* Al3ScYN5 (space group No. 8): DFT (LDA) (remark: doubtful: it includes the strain energy of another functional's geometry) energy of mixing ΔE_mix (reference states: YSc4N5 and YAl4N5, both in space group I4/m) 45.39 meV atom⁻¹